Formula  Symmetry  Case  Functional  Remark  Total magnetic moment per cell [μ_B]  Largest atomic spin magnetic moment [μ_B]
lithium indate (LiInO₂)  P4/nmm  manganese on the lithium site (MnLi), doped with 25% manganese, biaxially strained by +1.5% in the ordered crystal's own (001) plane  PBE+D3(BJ)  doubtful: the moment doesn't fit the electron count, so bands are partly filled on this k-mesh  4.935  4.155
GaAl₃O₆  R3  neutral gallium vacancy (VGa), 40-atom supercell  PBE+D3  -  3  0.556